DFT results

| Formula | Symmetry | Case | Functional | Remark | Result |
|---|---|---|---|---|---|
| molybdenum | Im-3m | defect pair of chlorine and off-center fluorine, each replacing one molybdenum atom,, supercell of 108 sites, pair distance 3.09 Å, ideal sites 4.46 Å apart, 3 shared host neighbours, F with 5 neighbouring Mo | PBEsol on rescaled r2SCAN geometries | the same calculation in r2SCAN missed its lab check on indium's pairs in Cu and Ag; may include binding to the vacancy beside F; the interaction reaches far, so further shells and periodic images may matter | binding energy (positive for attraction) -0.009 eV |
| beta-silicon nitride | - | Ti_Si-V_N pair, N site with Si coordination number 3 and average bond distance 1.74 Å, supercell moment 1 μB for charge -2, 2 μB for charge -3 | HSE06 | the spin is unsure | transition level ε(2-/3-) measured from the VBM 5.54 eV; transition level ε(2-/3-) measured down from the CBM 0.23 eV |
| the reaction N2O* → N2* + O* on Rh(111) precovered with 3.0 PF3 per nm² | - | 1.01 nm² cell | harmonic transition-state theory on rev-vdW-DF2 | this method missed its lab check on clean surfaces' barriers | log10 of the rate constant of the forward reaction in s⁻¹ at 200 °C 11.5; log10 of the rate constant of the forward reaction in s⁻¹ at 300 °C 11.6; log10 of the rate constant of the forward reaction in s⁻¹ at 400 °C 11.6; common logarithm of the rate constant of the back reaction in s⁻¹ per site, at 300 °C and unit coverages -10.8; log₁₀ of the reaction probability per gas-surface collision at 300 °C, without blocking by the layer -0.1 |
| the aqueous oxidation of the In-P bond of In(OH)2(H2O)-PH2 (a cluster model of InP) by H2O2 | - | 6 further explicit waters, etchant at 1 mol/L, multistep oxidation | ωB97M-V/C-PCM//B3LYP-D4 | this method missed its lab check; includes the metal's uptake of water; the metal may hold too few waters | G_rel of the reactant complex (RC) at 25 °C, with the infinitely separated reactants set to zero -39.9 kJ/mol; free energy of TS1 with respect to the isolated reactants at 25 °C (In–O formation with 2 H transfers) -8.4 kJ/mol; ΔG(INT) relative to isolated reactants (bond unbroken, new metal-bound group other than H₂O, T = 25 °C) -32.1 kJ/mol; G(product complex) − G(separated reactants) at 25 °C -355.7 kJ/mol |
| clean GaAs (110) facet | - | reaction AsH2C(CH3)3(g) → AsHC(CH3)3* + H* (dissociative adsorption; AsHC(CH3)3 goes to the Ga atom and H to the As atom) at two top atoms that face each other across a trough (bare Ga and bare As), cell cross-section 1.35 nm² parallel to the surface | transition-state theory on HSE06-D3(BJ)//r2SCAN+rVV10 | r2SCAN+rVV10 missed its lab check on barriers | log10 k_ads→TS (k in s⁻¹) at 400 °C 8.6; log10 k_ads→TS (k in s⁻¹) at 550 °C 9.3; log10 k_ads→TS (k in s⁻¹) at 700 °C 9.8 |
| amorphous In-Ga-Zn-O (In:Ga:Zn = 4:1:1) | - | In atom (neighbours O at 2.13, 2.14, 2.14 and 2.15 Å; H at 1.85 Å; nearest metal In at 3.28 Å; 1.85 Å from the defect) at interstitial H (charge -1; as H on metal; nearest metals In at 1.8 Å, In at 2.1 Å, Zn at 3.0 Å, In at 3.1 Å and In at 3.4 Å) | r2SCAN | such values missed their lab check, which had only other elements; a learned potential made the glass; usually not the lowest form at this charge | ¹¹⁵In quadrupolar coupling constant C_Q 208 MHz; asymmetry parameter η of the electric field gradient tensor 0.48 |
| gas-phase dissociative electron attachment e⁻ + ScCl3(PMe3) → ScCl2(PMe3)⁻ + Cl | - | - | PBE0-D3(BJ)//ωB97X-D3(BJ) | not checked against measurements | thermodynamic threshold (T = 0 K) 4.83 eV |
| B1 magnesium oxide | - | Pd_i migration, path: the lowest for long-range travel, charge 0 | PBEsol | not checked against measurements | ΔP_min, lowest principal value of the transition-state elastic dipole tensor less the orientational average of the ground-state one (P > 0 for expansion) -3.4 eV; intermediate principal component of the activation elastic dipole, saddle point minus orientation-averaged ground state (positive if it expands the crystal) -0.2 eV; max. principal value of the migration dipole tensor, transition state minus orientational average of the ground state (> 0 for expansion) 4.8 eV |
| lone Zr adatom on stepped Ir(111) at the B step (triangular microfacet) | - | - | transition-state theory on RPBE with r2SCAN+rVV10's prefactor | the same calculation in r2SCAN+rVV10 missed its lab check on barriers | hop frequency per pathway for crossing the descending step at 25 °C 0.90 s⁻¹; hop frequency per pathway for crossing the descending step at 100 °C 280 s⁻¹; hop frequency per pathway for crossing the descending step at 250 °C 190000 s⁻¹; hop frequency per pathway for crossing the descending step at 400 °C 7.3e+06 s⁻¹ |
| (101) surface of α-cristobalite SiO2 with 4.9 Q³ silanols/nm² | - | band of the Hf-O stretch of OH bonded to Hf (one mode per cell) at the reacting site after the step O-Hf(C5H5)(NMe2)(OH)* + H2O → O-Hf(C5H5)(OH)2* + HNMe2 (earlier: HfCp(NMe2)3 binds at O-H and loses NMe2 as HNMe2, then H2O replaces the grafted group's NMe2 with OH, releasing HNMe2), cell covering 1.6 square nanometres | r2SCAN+rVV10 | the product may have lower forms; less sure, as it couples to atoms that were held | band composition (share of the assigned motion) 72 % |
| Mg adatom on free-standing 1T-phase PtSe2 monolayer with a single Pt monovacancy | - | - | HSE06+rVV10 on r2SCAN+rVV10 geometries | the same calculation in r2SCAN+rVV10 missed its lab check; may not be converged | energy of the transition state for crossing the sheet, with the free atom as zero -1.18 eV; energy of the penetration transition state referenced to the adatom on the pristine sheet -0.37 eV |
| amorphous In-Ga oxide (In:Ga = 3:1) | - | In atom (bonded to 5 O and 1 H; to 5 O without the defect; 1.96 Å from the defect) at an O vacancy holding two H (charge +2; as one H on metal and a hydroxyl; the missing O was bonded to 3 In and 1 Ga; nearest metals Ga at 2.0 Å, In at 2.1 Å, In at 2.2 Å, In at 2.4 Å and In at 3.6 Å) | r2SCAN | such values missed their lab check, which had only other elements; a learned potential made the glass; the sign means little, as η is near 1 | ¹¹⁵In quadrupolar coupling constant C_Q -245 MHz; asymmetry parameter η of the electric field gradient tensor 0.95 |